## cubic tantalum nitride, r2SCAN structure
HSE06 results
remark: the lattice has imaginary phonons at 295 K in one or more functionals
⟨vF⟩: 13.0 ×10⁵ m/s

## Lu3Ir2Ge3 (space group #63), r2SCAN structure, axes a < b < c
r2SCAN+SOC results
⟨vF⟩: 4.66 ×10⁵ m/s

## BaPtCd2 (space group #63), r2SCAN structure, axes a < c < b
PBEsol results
⟨vF⟩: 5.94 ×10⁵ m/s

## Hf5Rh2In4 (space group Pbam), r2SCAN structure, axes c < a < b
LAK results
⟨vF⟩: 5.64 ×10⁵ m/s

## TaNiTe2 (space group #53), r2SCAN structure, axes c < b < a
r2SCAN results
remark: without dispersion, so weakly bound layers or chains may lie too far apart
⟨vF⟩: 3.19 ×10⁵ m/s

## LuNi2Ge2 (space group I4/mmm), r2SCAN structure
r2SCAN results
⟨vF⟩: 5.52 ×10⁵ m/s

## BaMgGe (space group #129), r2SCAN structure
PBEsol results
⟨vF⟩: 4.76 ×10⁵ m/s

## ScOs3B4 (space group #63), r2SCAN structure, axes a < c < b
LAK results
⟨vF⟩: 4.45 ×10⁵ m/s

## Heusler Pd2ScAl (space group #225), r2SCAN structure
r2SCAN results
remark: the lattice has imaginary phonons at 295 K in one or more functionals
⟨vF⟩: 6.93 ×10⁵ m/s

## barium monogermanide (space group #63), r2SCAN structure, axes c < a < b
PBEsol results
⟨vF⟩: 4.58 ×10⁵ m/s

## Pd5HgSe (space group #123), r2SCAN structure
r2SCAN+SOC results
⟨vF⟩: 4.63 ×10⁵ m/s

## Pt3Sb2 (space group #72), r2SCAN structure, axes c < a < b
r2SCAN+SOC results
⟨vF⟩: 6.59 ×10⁵ m/s

## Ba3CrN3 (space group P63/m), r2SCAN structure
LAK results
remark: the structure isn't fully relaxed
⟨vF⟩: 3.62 ×10⁵ m/s

## ε-hafnium dihydride, r2SCAN structure
PBEsol results
⟨vF⟩: 5.89 ×10⁵ m/s

## Ta (space group Im-3m), r2SCAN structure
r2SCAN results
⟨vF⟩: 6.93 ×10⁵ m/s

## full-Heusler LiPd2Ge, r2SCAN structure
LAK results
remark: the lattice has imaginary phonons at 295 K in one or more functionals
⟨vF⟩: 8.64 ×10⁵ m/s